Formula  Case  Method  Remark  Result
3R-molybdenum disulfide  Pd replacing Mo, each chemical potential set to the energy per atom of the pure element  hybrid DFT (HSE06)  a lower state may be missing; a hybrid suits this metal reservoir poorly; not checked against measurements  formation energy with Fermi level in mid gap 5.08 eV; most stable charge with Fermi level in mid gap -1 e; formation energy with Fermi level at valence band top (charge -1) 5.73 eV; formation energy with Fermi level at valence band top (charge -2) 6.88 eV
aqueous [Bi(C4H3O6)(H2O)3]  roughly octahedral, singlet, ligand bound by 1 alcohol O and 2 carboxyl O, protonated at alcohol O; ligand, in any protonation state: L-tartrate  B3LYP-D4/C-PCM with 12 explicit outer waters  -  mean bond length from Bi to the ligand's alcohol O 2.210 Å; mean bond length from Bi to the ligand's carboxyl O 2.379 Å; mean bond length from Bi to water 2.530 Å; number of hydrogen bonds donated to the outer waters 5; number of hydrogen bonds accepted from the outer waters 6
amorphous SiO₂ surface bearing 4.1 OH per square nanometre  etch step (*O)SiF3 + HF(g) + NH3(g) → *OH + NH3(g) + SiF4(g) (HF breaking the last Si-O back bond, with NH3 as the proton's relay; once the site has reacted with 1 HF), initial bond lengths at one Si site: Si–F 1.56, 1.57, 1.57 Å, Si–O 1.59 Å, cell area 1.45 nm²  rev-vdW-DF2//r2SCAN+rVV10  not checked against measurements; one patch of a glass that a learned potential made; one site of one small amorphous model; the surface is metastable, as it has a lower form  reaction energy (from the separated reactants to the separated products) -0.05 eV; reaction energy (from the separated reactants to the separated products, at the best site found) -0.23 eV
a-InGaZnO (In:Ga:Zn = 3:1:1)  H atom (neighbours Zn at 1.67 Å (which has 3 O), In at 1.94 Å (5 O); nearest O at 2.49 and 2.62 Å; H at 2.30 Å) at an O vacancy holding two H (charge 0; as two H on metals; the missing O was bonded to 3 In and 1 Zn; nearest metals In at 2.1 Å, In at 2.1 Å, Zn at 2.3 Å, In at 2.5 Å and Zn at 2.9 Å)  LAK on r2SCAN geometries  such values missed their lab check, which had only other elements; a learned potential made the glass  quadrupole coupling C_Q of ²H 0.070 MHz; field-gradient asymmetry η 0.16